an adatom of Sb on free-standing monolayer 1T-PtSe2
functional: r2SCAN+rVV10
remark: depends on the cell's size; not checked against measurements
binding energy of the free neutral atom to the sheet (positive if bound): 1.23 eV